{"formula": "reaction HfCl(OH)(g) → HfCl(g) + OH(g)", "xc": "PBE0-D3(BJ)//ωB97X-D3(BJ)", "remark": "not checked against measurements; the spin-orbit correction may lower a closed shell slightly too much", "bond dissociation energy at 0 K [eV]": 5.60}
{"formula": "initially bare cubic TaN(100), after adsorbing 1.3 Cl per nm²", "case": "0.77 nm² cell", "xc": "r2SCAN+rVV10", "remark": "from a provisional projection; the starting surface has a lower form", "mean Cl-Ta ICOHP (added Cl bonded to 1 Ta) [eV]": -4.49, "mean Cl-Ta bond order ICOBI (added Cl bonded to 1 Ta)": 0.68}
{"formula": "monoclinic InGaZnO4 (indium gallium zinc oxide)", "sg": "P2/m, No. 10", "case": "N-for-O substitution complexed with a Si-for-Ga substitution (N_O–Si_Ga), Ga and Zn ordered in rows, charge +1, spin 1/2, on the O site with 2 Ga and 2 Zn at a mean 2.03 Å, about C1 symmetry, nucleus: N with 1 Si at 1.76 Å, 1 Ga at 1.99 Å and 1 Zn at 2.04 Å, part of the defect and with the most spin", "xc": "DD-PBE0 on HSE06 geometries", "isotropic ¹⁴N hyperfine coupling a [MHz]": 32.9, "axial ¹⁴N hyperfine coupling b (A∥ = a + 2b) [MHz]": 39.2, "quadrupole coupling eQVzz/h of ¹⁴N [MHz]": 4.30, "net spin on the atom (in its Voronoi cell) [electrons]": 0.827}
{"formula": "chlorinated monoclinic HfO2(-111), with 9.2 Cl per nm²", "case": "ligand transfer Cl* + Zn(C2H5)2 → C2H5* + ZnCl(C2H5), which hands C2H5 to a top Hf atom (originally bonded to 4 O and 3 Cl), 1.31 nm² cell", "xc": "rev-vdW-DF2//r2SCAN+rVV10", "remark": "r2SCAN+rVV10 missed its lab check on barriers; a lower path may exist; includes the strain of a crowded layer; the products lie above the transition state; the saddle covers only part of the step", "activation barrier (from the adsorbed state) [eV]": 1.13, "transition-state energy (relative to the separated reactants) [eV]": 0.67}
{"formula": "wurtzite AlN doped with 8.33% In on the cation sites", "case": "(0001) film, -2% epitaxial strain, one Al44In4N48 SQS supercell, single-domain state", "xc": "r2SCAN", "remark": "the same calculation in r2SCAN+rVV10 missed its lab check", "piezoelectric constant d33,f of a clamped film (along its normal) [pm/V]": 2.51}
{"formula": "an O vacancy near the interface of Al2O3 on Si(001)", "case": "5.4 Å into the amorphous Al2O3 from interface 1, the upper (001) face of Si against Al2O3, at a site bonded to 4 Al", "xc": "HSE06", "remark": "one site in one model; shallow levels aren't counted; a lower structure may be missing", "stable charge across the gap of Si [e]": 2}
{"formula": "non-crystalline In-Zn oxide of metal composition In:Zn = 1:3", "case": "Zn atom (bonded to 4 O; 3.71 Å from the defect) at an O vacancy holding one H (charge -1; as H on metal; the missing O was bonded to 2 In and 2 Zn; nearest metals Zn at 1.8 Å, In at 2.0 Å, In at 2.3 Å, Zn at 2.4 Å and Zn at 3.3 Å)", "xc": "r2SCAN", "remark": "not checked against measurements; a learned potential made the glass; it may ionize in a larger cell; metals trap two of the electrons, and in HSE06 such forms are almost never as stable as charge +1; without the cell's charged background, about 0.2 eV higher per unit of positive charge; with the core hole its sign may differ", "initial-state Zn 1s binding-energy shift (relative to its element's mean in the defect-free film) [eV]": 0.34, "initial-state Zn 1s binding-energy shift (relative to the same atom without the defect) [eV]": 0.08}
{"formula": "polar orthorhombic (Pca21) Hf0.5Zr0.5O2 with La on 6.25% of the cation sites and Ta on 6.25% of the cation sites", "case": "stress-free, one quasi-random Hf14Zr14La2Ta2O64 cell, uniform polarization reversal through the tetragonal structure", "xc": "LDA", "remark": "not checked against measurements", "switching barrier [meV per formula unit]": 36.5, "energy of the reversed state relative to the start, with the dopants left in place [meV per formula unit]": -6.7, "spontaneous polarization (half the charge switched along c) [μC/cm²]": 54.1}
{"formula": "180° domain wall on (110) in ferroelectric orthorhombic Pca2_1 Hf0.5Zr0.5O2 with Hf substituted for Zr at the wall", "case": "with the tetragonal pattern reversed and the polar layers in register, cations ordered in planes that alternate along c, charge 0, defect at (0, 0.5, 0.5) of the non-polar parent's cell, one defect per 74 Å² of wall, wall moving with oxygen crossing the cation plane", "xc": "r2SCAN on r2SCAN+rVV10 geometries", "remark": "not checked against measurements; depends on the cell's width", "barrier for the wall to step through the defect (easier direction) [eV]": 0.283, "barrier for the wall to step through the defect (harder direction) [eV]": 0.284, "highest overall climb for the wall to pass the defect (easier direction) [eV]": 0.283, "highest overall climb for the wall to pass the defect (harder direction) [eV]": 0.284, "barrier for the same area of wall without the defect [eV]": 0.262}
{"formula": "Ca_i in amorphous Si4O5N2", "case": "lowest-energy site per supercell, averaged over supercells", "xc": "r2SCAN", "remark": "not checked against measurements; a learned potential made the glass", "transition level above valence band (+2/0) [eV]": 2.02}
{"formula": "TiO2 (rutile)", "case": "C2 phase, epitaxially strained in the (100) plane to match MoO2, axes of the ideal rutile parent cell", "xc": "PBEsol on r2SCAN+rVV10 geometries", "remark": "this method missed its lab check", "optical permittivity along a": 6.59, "optical permittivity along b": 6.96, "optical permittivity along c": 8.64}
{"formula": "alpha-Al2O3", "sg": "R-3c", "case": "C on Al's site next to Ge on Al's site, charge +2, atom: Ge with 6 O at 1.87 to 1.93 Å, part of the defect", "xc": "r2SCAN ΔSCF", "remark": "such values missed their lab check", "core-level Ge 2p binding-energy shift (relative to Ge on Al's site at charge +1) [eV]": -0.39, "initial-state part of the Ge 2p shift (relative to Ge on Al's site at charge +1) [eV]": -0.45, "final-state (screening) part of the Ge 2p shift (relative to Ge on Al's site at charge +1) [eV]": 0.06}